Crystal  Symmetry  System  Method  Remark  Electron band mass [m₀]
Ba2Zr2Ti3O12  R-3  +4.5% uniaxial strain along [11-20]  PBEsol  -  2.04
ordered ZnSe₀.₂₅Te₀.₇₅  P3m1  -  WC  -  0.07
LaTaO₄ (lanthanum tantalate)  Cmc2₁  +1% biaxial strain in the (001) plane  PBE  -  1.10
MgSnSi₂O₇  C2  +3.38% shear strain between [001] and [010]  PBE  -  0.45
AsFeO3  R3m  -  LDA  -  4.35
ordered Mg₀.₂₅Cd₀.₂₅Zn₀.₅S  P3m1  -  mBJ  -  0.29
SnHf₃O₈  P3m1  -2% biaxial strain in the (10-10) plane  PBE  -  1.02
HfTiO4  I41md  -  LDA  -  1.19
Al3As2Sb  I-4m2  -  PBE  -  0.11
ScF3  Pm-3m  -  PBE  doubtful  1.66
ordered GeS₀.₅Se₀.₅  P2₁/m  -2.4% uniaxial strain along [100], other dimensions held  PBEsol  -  0.21
Pb₂BiTaO₆  R3̄  -  r2SCAN  -  0.66
ordered Ge₀.₅Si₀.₅O₂  Cmmm  at 2 GPa  PBE  -  0.33
defect chalcopyrite ZnGa2Se4  I-4  -  r2SCAN  -  0.17
TaVO₅  Cm  +3% uniaxial strain along [100]  PBEsol  doubtful  3.48
In3GaSe3S  P3m1  -  r2SCAN+rVV10  -  0.13
rock-salt strontium telluride  Fm3̄m  +1.6% biaxial strain in the (001) plane, other dimensions held  LDA  doubtful  0.34
Mg2SO4  P2/c  -  PBE  doubtful  0.61
ordered YIn₀.₅Ga₀.₅O₃  P6̄m2  -  PBE  -  0.37
Sc₂BiAlO₆  R3  -  MS2  -  0.87
ordered Zn₀.₈Hg₀.₂S  I4̄m2  -  LDA  -  0.15
HfTi₂SiO₈  Pmmm  at 7.5 GPa  mBJ  -  1.15
Sr2ZnH6  I4/mmm  -  r2SCAN  -  0.43
ordered Zn₂Sn₀.₅Si₀.₅O₄  I4̄  -  PBE  -  0.27